crystal & system & method & remark & result \\
\hline
amorphous ternary oxide containing indium and gallium in a mole ratio of 1 to 2 & O atom (bonded to 3 Ga; 2.84 Å from the defect) at an O vacancy holding one H (charge +1; as H on metal; the missing O was bonded to 3 Ga; nearest metals Ga at 1.9 Å, Ga at 1.9 Å, Ga at 2.6 Å, In at 3.2 Å and Ga at 3.3 Å) & HSE06 on r2SCAN geometries & such values missed their lab check; a learned potential made the glass & nuclear quadrupole coupling constant C_Q of ¹⁷O 6.25 MHz \\
amorphous ternary oxide containing indium and zinc in a mole ratio of 1 to 2 & O atom (bonded to 3 In and 1 Zn at 2.00 to 2.17 Å), melt-quench model no. 7, without defects & HSE06 on r2SCAN geometries & such values missed their lab check; a learned potential made the glass & nuclear quadrupole coupling constant C_Q of ¹⁷O 1.67 MHz \\
amorphous In-Zn oxide (In:Zn = 2:1) & O atom (bonded to 3 In and 1 Zn; 2.88 Å from the defect) at an O vacancy holding one H (charge +1; as H on metal; the missing O was bonded to 2 In and 2 Zn; nearest metals Zn at 2.2 Å, Zn at 2.3 Å, In at 2.3 Å, In at 2.6 Å and In at 3.0 Å) & r²SCAN & such values missed their lab check; a learned potential made the glass & nuclear quadrupole coupling constant C_Q of ¹⁷O -3.68 MHz; electric field gradient asymmetry parameter 0.70 \\
amorphous ternary oxide containing gallium and zinc in a mole ratio of 2 to 1 & O atom (bonded to 2 Ga and 1 Zn; 2.99 Å from the defect) at an O vacancy holding one H (charge +1; as H on metal; the missing O was bonded to 2 Ga and 1 Zn; nearest metals Ga at 1.6 Å, Zn at 1.9 Å, Ga at 2.1 Å, Zn at 3.4 Å and Zn at 3.7 Å) & LAK on r2SCAN geometries & such values missed their lab check; a learned potential made the glass & nuclear quadrupole coupling constant C_Q of ¹⁷O 5.05 MHz \\
amorphous ternary oxide containing gallium and zinc in a mole ratio of 5 to 1 & O atom (bonded to 3 Ga; 3.18 Å from the defect) at interstitial H (charge +1; as a hydroxyl; nearest metals Ga at 2.4 Å, Zn at 2.5 Å, Ga at 3.0 Å, Ga at 3.1 Å and Ga at 3.2 Å) & LAK on r2SCAN geometries & such values missed their lab check; a learned potential made the glass & nuclear quadrupole coupling constant C_Q of ¹⁷O 5.22 MHz \\
amorphous ternary oxide containing indium and gallium in a mole ratio of 1 to 5 & O atom (bonded to 3 Ga; 3.79 Å from the defect) at interstitial H (charge -1; as H on metal; nearest metals Ga at 1.5 Å, Ga at 2.7 Å, Ga at 2.9 Å, In at 3.2 Å and Ga at 3.3 Å) & r²SCAN & such values missed their lab check; a learned potential made the glass; usually not the lowest form at this charge; includes a lasting rearrangement of the glass & nuclear quadrupole coupling constant C_Q of ¹⁷O 7.13 MHz; electric field gradient asymmetry parameter 0.14 \\
amorphous ternary oxide containing gallium and zinc in a mole ratio of 1 to 2 & O atom (neighbours Ga at 1.83 Å (which has 4 O), Zn at 1.91 Å (4 O), Zn at 1.95 Å (4 O); 3.77 Å from the defect) at an O vacancy holding one H (charge -1; as H on metal; the missing O was bonded to 4 Zn; nearest metals Zn at 1.8 Å, Zn at 1.8 Å, Zn at 2.0 Å, Zn at 2.2 Å and Ga at 3.1 Å) & LAK on r2SCAN geometries & such values missed their lab check; a learned potential made the glass; it may ionize in a larger cell; metals trap two of the electrons, and in HSE06 such forms are almost never as stable as charge +1 & nuclear quadrupole coupling constant C_Q of ¹⁷O 3.90 MHz; electric field gradient asymmetry parameter 0.86 \\